[transition-state theory on RPBE-D3(0) on r2SCAN+rVV10 geometries] single CH4 molecule on a suspended graphene membrane with one hydrogen-passivated pore (ten atoms of two fused rings removed, 8 edge sites, one H per site) (remark: not checked against measurements; rough, by a factor of ten or more; no tunnelling): log10 of the crossing frequency in s⁻¹ through a single pore from the gas at 1 bar, 25 °C = 3.9, log10 of the crossing frequency in s⁻¹ through a single pore from the gas at 1 bar, 400 °C = 5.6
[transition-state theory on RPBE-D3(0) on r2SCAN+rVV10 geometries] one He atom on free-standing graphene with a divacancy whose 4 rim atoms are replaced by N (remark: not checked against measurements; rough, by a factor of ten or more; no tunnelling): log10 of the crossing frequency in s⁻¹ through a single pore from the gas at 1 bar, 25 °C = -22.7, log10 of the crossing frequency in s⁻¹ through a single pore from the gas at 1 bar, 400 °C = -6.4
[transition-state theory on RPBE-D3(0) on r2SCAN+rVV10 geometries] one H2S molecule on free-standing monolayer h-BN with a four-atom hole (one N and its three neighbours) whose 6 rim atoms are replaced by O (remark: not checked against measurements; rough, by a factor of ten or more; no tunnelling): log10 of the crossing frequency in s⁻¹ through a single pore from the gas at 1 bar, 25 °C = -37.6, log10 of the crossing frequency in s⁻¹ through a single pore from the gas at 1 bar, 400 °C = -14.3
[transition-state theory on r2SCAN+rVV10] lone Cl2 molecule on a substrate-free, pristine SiO2 sheet with the hexagonal bilayer structure (remark: not checked against measurements; rough, by a factor of ten or more; no tunnelling): log10 of the crossing frequency in s⁻¹ through a single pore from the gas at 1 bar, 25 °C = -22.7, common logarithm of the kinetic prefactor in s⁻¹ for transmission through one opening from gas at 1 bar and 25 °C = 2.7, log10 of the crossing frequency in s⁻¹ through a single pore from the gas at 1 bar, 400 °C = -7.9, common logarithm of the kinetic prefactor in s⁻¹ for transmission through one opening from gas at 1 bar and 400 °C = 3.3
[transition-state theory on HSE06-D3(BJ) on r2SCAN+rVV10 geometries] one Br atom on free-standing pristine monolayer h-BN (remark: not checked against measurements; bonds of the sheet break open; the atom probably desorbs more easily than it passes; rough, by a factor of ten or more; no tunnelling): log10 of the jump frequency in s⁻¹ from the landing site over the through-membrane barrier at 25 °C = -173.2, log10 of the jump frequency in s⁻¹ from the landing site over the through-membrane barrier at 400 °C = -70.5
[transition-state theory on HSE06-D3(BJ) on r2SCAN+rVV10 geometries] single Ne atom on freestanding graphene with a pore formed by removing one C₆ ring and replacing the 6 edge atoms with N (remark: not checked against measurements; rough, by a factor of ten or more; no tunnelling): log10 of the crossing frequency in s⁻¹ through a single pore from the gas at 1 bar, 25 °C = 4.6, log10 of the crossing frequency in s⁻¹ through a single pore from the gas at 1 bar, 400 °C = 5.8